First-principles data

* intermetallic NbPt₉Ga₂ (No. 123), point defect Si_Ga, 1 in 4: HSE06 density of states within about 0.4 eV of the Fermi energy 0.265 states/eV per atom
* iron rhenium germanide (Fe₉ReGe₈) (No. 65), close pair: HSE06 density of states within about 0.4 eV of the Fermi energy 0.337 states/eV per atom, electron spin polarization in an energy window around EF -6.15 %, total spin moment per cell 45.7 Bohr magnetons, maximum atom-resolved spin moment 2.811 Bohr magnetons